Simulation summary

We ran DFT (r2SCAN) on TiTa₂WN₄ [P3m1] and found that its cell length a is 2.903 angstrom, its c-axis lattice parameter is 11.36 angstrom, its density ρ is 13.02 g/cm3, its nearest-neighbor distance averaged over all atoms is 2.173 angstrom and its minimum interatomic distance is 2.140 angstrom.
We ran r²SCAN+rVV10 on Pb substituting for Bi in a sheet of SiBiTe3 (1 in 6) (remark: doubtful: it includes the strain energy of another functional's geometry) and found that its substitution energy is 0.2 eV.